Computed values

| formula | space group | case | functional | remark | result |
|---|---|---|---|---|---|
| tetragonal HfFeGe (001) surface | #139 | film thickness 13.1 Å | BEEF-vdW | - | mean density of states in a window of roughly ±0.2 eV centred on E_F 0.828 states/eV per atom; spin polarisation near the Fermi level -3.63 %; maximum spin magnetic moment on a single atom 2.049 μB |
| rhombohedral W₃Mo₂ | #166 | - | WC | - | mean density of states in a window of roughly ±0.2 eV centred on E_F 0.497 states/eV per atom |
| V2MnPd8 | C2/m | (001) surface, 11.7 Å film | GGA-PBEsol | doubtful | mean density of states in a window of roughly ±0.2 eV centred on E_F 0.957 states/eV per atom; spin polarisation near the Fermi level -34.42 %; maximum spin magnetic moment on a single atom 3.826 μB |
| rhombohedral NiTe | #160 | sheet, 2 monolayers | r2SCAN+rVV10+SOC | - | mean density of states in a window of roughly ±0.2 eV centred on E_F 0.732 states/eV per atom |
| YFe4As2 | P42/mnm | (100) surface, 10.7 Å film | HISS | - | mean density of states in a window of roughly ±0.2 eV centred on E_F 0.221 states/eV per atom; spin polarisation near the Fermi level -12.05 %; maximum spin magnetic moment on a single atom 2.943 μB |
| BaScAs | P4/nmm | (101) surface, 11.9 Å film | r2SCAN meta-GGA | - | mean density of states in a window of roughly ±0.2 eV centred on E_F 1.033 states/eV per atom |
| rhombohedral AuCuSn₂ (11-20) surface | #148 | film thickness 3.7 Å | r2SCAN meta-GGA | - | mean density of states in a window of roughly ±0.2 eV centred on E_F 0.571 states/eV per atom |
| tetragonal ZrAu₂Al₂ (100) surface | #129 | film thickness 4.1 Å | GGA-PBEsol | - | mean density of states in a window of roughly ±0.2 eV centred on E_F 0.807 states/eV per atom |
| Heusler MgNi₂In (110) surface | - | film thickness 8.6 Å | GGA-PBEsol | - | mean density of states in a window of roughly ±0.2 eV centred on E_F 0.511 states/eV per atom |
| monoclinic TaPt₂S₂Se₄ | #8 | sheet, 1L nanosheet | DFT-LDA | doubtful: the k-mesh, or the interpolation on it, may be too coarse | mean density of states in a window of roughly ±0.2 eV centred on E_F 0.507 states/eV per atom |
| NiAu2In | I4/mmm | (100) surface, 4.0 Å film | HSE06 hybrid DFT | - | mean density of states in a window of roughly ±0.2 eV centred on E_F 0.444 states/eV per atom |
| VMo4 | C2/m | (100) surface, 12.6 Å film | HSE06 hybrid DFT | - | mean density of states in a window of roughly ±0.2 eV centred on E_F 0.521 states/eV per atom |
| orthorhombic Pd₃Se | #63 | - | r2SCAN-L | - | mean density of states in a window of roughly ±0.2 eV centred on E_F 0.387 states/eV per atom |
| rhombohedral Ti₃WRu₄ (11-20) surface | #166 | film thickness 10.8 Å | r2SCAN+SOC | - | mean density of states in a window of roughly ±0.2 eV centred on E_F 0.567 states/eV per atom |
| tetragonal Ta₄Rh₅In (110) surface | #123 | film thickness 6.1 Å | r2SCAN+rVV10+SOC | - | mean density of states in a window of roughly ±0.2 eV centred on E_F 0.752 states/eV per atom |
| cubic PdGa (001) surface | #198 | film thickness 14.6 Å | HSEsol | - | mean density of states in a window of roughly ±0.2 eV centred on E_F 0.219 states/eV per atom |
| IrRh2CoAl4 | R-3m | (11-20) surface, 8.3 Å film | r2SCAN meta-GGA | - | mean density of states in a window of roughly ±0.2 eV centred on E_F 0.523 states/eV per atom |
| Rh2Pt | P-3m1 | (0001) surface, 19.9 Å film | r2SCAN meta-GGA | - | mean density of states in a window of roughly ±0.2 eV centred on E_F 1.614 states/eV per atom |
| MgLaCuGa2 | I-4m2 | (100) surface, 8.5 Å film | r2SCAN+SOC | - | mean density of states in a window of roughly ±0.2 eV centred on E_F 0.457 states/eV per atom |
| tetragonal LaCr₂P₂ | #139 | - | r2SCAN+SOC | - | mean density of states in a window of roughly ±0.2 eV centred on E_F 0.881 states/eV per atom; maximum spin magnetic moment on a single atom 1.808 μB; magnitude of the largest atomic orbital magnetic moment 0.009 μB |
| Hf2Pd3In | P-3m1 | (10-10) surface, 12.0 Å film | HSE06 hybrid DFT | - | mean density of states in a window of roughly ±0.2 eV centred on E_F 0.466 states/eV per atom |
| trigonal Mo₂CoNi₂Si₄ (11-20) surface | #164 | film thickness 5.6 Å | r2SCAN meta-GGA | - | mean density of states in a window of roughly ±0.2 eV centred on E_F 0.771 states/eV per atom |
| orthorhombic TaPtSe₅ | #63 | sheet, 2 monolayers | HSE06+D3(BJ) | - | mean density of states in a window of roughly ±0.2 eV centred on E_F 0.150 states/eV per atom |
| PdAu2Al6 | Immm | (100) surface, 6.3 Å film | r2SCAN meta-GGA | doubtful | mean density of states in a window of roughly ±0.2 eV centred on E_F 0.322 states/eV per atom |
| tetragonal BaCa (101) surface | #129 | film thickness 8.3 Å | DFT-LDA | - | mean density of states in a window of roughly ±0.2 eV centred on E_F 1.206 states/eV per atom |
| tetragonal FePdP | #129 | - | PBEsol+SOC | - | mean density of states in a window of roughly ±0.2 eV centred on E_F 0.920 states/eV per atom |
| monoclinic Zr₅TiC₆ (100) surface | #12 | film thickness 13.8 Å | GGA-PBEsol | - | mean density of states in a window of roughly ±0.2 eV centred on E_F 0.138 states/eV per atom |
| tetragonal ScZr₄N₅ | #87 | - | OFR2 | - | mean density of states in a window of roughly ±0.2 eV centred on E_F 0.284 states/eV per atom |
| tetragonal Fe₅Pt₂Pd₂Ni (110) surface | #99 | film thickness 7.5 Å | GGA-PBEsol | - | mean density of states in a window of roughly ±0.2 eV centred on E_F 1.001 states/eV per atom; spin polarisation near the Fermi level -61.28 %; maximum spin magnetic moment on a single atom 3.171 μB |
| Sc2Pt2In | P4/mbm | (101) surface, 12.1 Å film | r2SCAN meta-GGA | doubtful | mean density of states in a window of roughly ±0.2 eV centred on E_F 0.634 states/eV per atom |
| hexagonal Ta₂Mn₃Si (10-10) surface | #194 | film thickness 8.3 Å | HISS | - | mean density of states in a window of roughly ±0.2 eV centred on E_F 0.368 states/eV per atom; maximum spin magnetic moment on a single atom 4.173 μB |
| rhombohedral BaZnAl₂ | #166 | - | GGA-PBEsol | - | mean density of states in a window of roughly ±0.2 eV centred on E_F 0.622 states/eV per atom; average Fermi velocity 4.836 10⁵ m/s; G_Hill 27.17 GPa; E_Hill 67.22 GPa; stiffness matrix element C11 92.33 GPa; stiffness matrix element C12 24.30 GPa |